DFT results

When tBuNH2 adsorbed on Si(100)-(2×1), with one Cl on each dimer atom (coverage 0.85 per nm², reacted: its N on 1 Si, Cl came loose from the slab, and in the surface 1 Si-Cl bond opened) is calculated with RPBE-D3//r2SCAN+rVV10 (remark: not checked against measurements; other products may be lower), the reactive adsorption energy from the gas (negative if exothermic) is -0.03 eV. We ran rev-vdW-DF2//r2SCAN+rVV10 on O3 on the chlorinated (-111) surface of monoclinic HfO2, carrying 2.3 terminal and 6.9 bridging Cl per nm² (coverage 0.76 per nm², reacted: split into O2Cl (with Cl from the surface, unbound) and O (on Hf), 1 O-O bond opened) (remark: not checked against measurements; other products may be lower) and found that its reactive adsorption energy from the gas (negative if exothermic) is -0.52 eV.